{"formula": "Zn2SnGeO6", "sg": "R3", "xc": "MS2", "remark": "doubtful: it includes the strain energy of another functional's geometry", "energy relative to the composition-weighted average of ZnGeO3 and ZnSnO3 in their R-3 forms [meV per atom]": 9.365}